DFT results

reaction chain-C6* → CCCC* + C2* on Si-terminated tetragonal WSi2(112), chain-C6: a chain of bare carbon atoms by RPBE//rev-vdW-DF2 => activation barrier from the adsorbed reactant 2.25 eV